With HSE06, we obtain for a sheet of W3S4Se2 (+4.5% biaxial strain in its plane) a theoretical lowest direct bandgap of 1.794 eV.
Calculations on W3Ru (space group P2/m) with r2SCAN yield a mean density of states in a window of roughly ±0.2 eV centred on EF of 0.806 states/eV per atom and a mean Fermi speed of 4.750 10⁵ m/s.
Calculations on InGaAlN3 (space group Cc) (-1.2% biaxial strain in the (100) plane) with PET-OMAD-S (machine-learned potential) yield a volume of 12.1 Å3/atom.
Calculations on a sheet of MoSe2 with PBE yield an ionization energy of 5.31 eV.